DFT results

formula, symmetry, system, functional, atomic volume [A^3/atom]
ordered Sc0.25In0.25Al0.5N, Cmmm, at a pressure of 6 GPa, HSE06, 10